Calculated properties

| compound | space group | system | functional | remark | surface energy [J/m2] |
|---|---|---|---|---|---|
| Y4Sc3 | I4/mmm, tetragonal | (1 0 1) slab, film thickness 13.6 Å | DFT-LDA | doubtful: it includes the strain energy of another functional's geometry | 1.28 |
| CuZnAs | P-3m1, trigonal | (0001) slab, film thickness 14.4 Å | WC | doubtful: it includes the strain energy of another functional's geometry | 0.56 |
| CrRh5 | Cmmm | (010) surface, 11.2 Å film | SevenNet-l3i5 (machine-learned potential) | - | 2.05 |
| BaH2TeO2F4 | Pmn21 | (100) surface, 16.4 Å film | HSE | - | 0.15 |
| CdZn4S2Te3 | R3m, rhombohedral | (11-20) slab, film thickness 6.2 Å | r²SCAN+D3(BJ)+SOC | doubtful: it includes the strain energy of another functional's geometry | 0.46 |
| ScNbN2 | P6_3/mmc, hexagonal | (11-20) slab, film thickness 7.6 Å | DFT-LDA | doubtful: it includes the strain energy of another functional's geometry | 3.41 |
| double perovskite Sc2MnNiO6 | - | (0 1 0) slab, film thickness 10.7 Å | PET-OMat-S (machine-learned potential) | not the ground state | 1.49 |
| Ni2CuIn | I4/mmm, tetragonal | (1 0 0) slab, film thickness 7.7 Å | GGA-PBEsol | - | 1.74 |